First-principles data

r2SCAN+rVV10 gives the band of the antisymmetric Si-C stretch of CH3 bonded to Si (mixed with the rock of CH3 bonded to Si; skeletal bend at Si bonded to two C, N and O; the higher in wavenumber of 2 such; one mode per cell) at the reacting site after the step SiMe2(NMe2)2 → SiMe2(NMe2)* + NMe2* on α-Al₂O₃(0001) surface without adsorbates (1.4 nm² surface cell) (remark: such values missed their lab check in r2SCAN+rVV10; other bonds also changed, which the equation doesn't show; the product may have lower forms) a harmonic frequency of 829 cm^-1 and a harmonic frequency of the deuterated isotopologue (D replacing H) of 744 cm^-1. RPBE at r2SCAN's lattice predicts that O replacing As next to B replacing Ga in zinc-blende GaAs [F4̄3m, no. 216] (charge -1, Cs symmetry, local vibrational mode: the 2nd highest of 4) has a harmonic vibrational frequency (64-site supercell, single k-point) of 550 cm^-1. DFT-PBEsol gives the band of the skeletal bend at C bonded to three C and Ru (2 modes per cell) at the reacting site before the step O-Ru(EtCp)* + N2H4 → O-Ru(NHNH2)* + EtCpH (earlier: Ru(EtCp)(dmpd) binds at O-H and loses dmpd as Hdmpd; dmpd = 2,4-dimethylpentadienyl) on alpha-cristobalite SiO₂ (101) surface carrying 4.9 × 10¹⁴ single silanols/cm² (1.6 nm² surface cell) (remark: such values missed their lab check in r2SCAN+rVV10; another conformer than in r2SCAN+rVV10) a harmonic vibrational frequency (intensity-weighted average) of 589 cm^-1. r2SCAN+rVV10 gives the band of the symmetric C-H stretch of CH3 bonded to O (one mode per cell) at the reacting site before the step OMe* → H2C=O* + H* (earlier: OMe is adsorbed alone) on adsorbate-free Mo(110) (1.1 nm² surface cell) (remark: such values missed their lab check in r2SCAN+rVV10) a harmonic frequency of 2999 cm^-1, an anharmonic vibrational frequency in the Morse approximation of 2868 cm^-1 and a harmonic frequency of the deuterated isotopologue (D replacing H) of 2144 cm^-1. DFT-r2SCAN gives La on Hf's site next to N on O's site in HfZrO4 [Pc] (polar orthorhombic phase, Hf and Zr in alternate (001) planes, charge +2, at a 4-fold site of O, C1 symmetry, local vibrational mode: the 2nd highest of 2) (remark: its lab check passed, but had no case like this; may lie within the host's longitudinal optical band) a harmonic vibrational frequency of 797 cm^-1, a harmonic frequency ω with nitrogen-15 substituted for the defect's nitrogen-14 atom of 793 cm^-1 and a harmonic frequency with ¹⁸O substituted for ¹⁶O at a nearby O site of 793 cm^-1. RPBE at r2SCAN's lattice predicts that Ti replacing In next to N replacing O in c-In₂O₃ (charge 0, C1 symmetry, local vibrational mode: the 3rd highest of 3, mostly of atoms other than the defect's N, in a phonon gap) (remark: its lab check passed, but had no case like this; the structure may be metastable in r2SCAN; may lie within the host's longitudinal optical band) has a harmonic vibrational frequency of 265 cm^-1. r2SCAN+rVV10 predicts that the band of the antisymmetric N-H stretch of hydrogen-bonded NH2 bonded to Ga (one mode per cell) at the reacting site after the step N-H* + SiMe3(NMe2) → N-SiMe3* + HNMe2 on GaN(101̄0) with all Ga on-top sites singly occupied by NH₂ and all N on-top sites by H (1.0 nm² surface cell) (remark: the product may have lower forms) has a harmonic frequency of 3550 cm^-1 and a harmonic frequency of the deuterated isotopologue (D replacing H) of 2605 cm^-1. r2SCAN+rVV10 predicts that the band of the antisymmetric C-H stretch of CH3 bonded to Al (2 modes per cell) at the reacting site after the step O-H* + O-AlMe2* → (O)2AlMe* + CH4 (earlier: AlMe3 monomer binds at O-H and loses Me as CH4) on a-InGaZnO₄ with 6.9 surface OH sites per nm² (1.2 nm² surface cell) (remark: such values missed their lab check in r2SCAN+rVV10; one small patch, and a learned potential made the glass; noisy force constants; the product may have lower forms) has a harmonic vibrational frequency (intensity-weighted average) of 3087 cm^-1, an anharmonic vibrational frequency in the Morse approximation of 2959 cm^-1 and a harmonic frequency of the deuterated isotopologue (D replacing H) of 2281 cm^-1.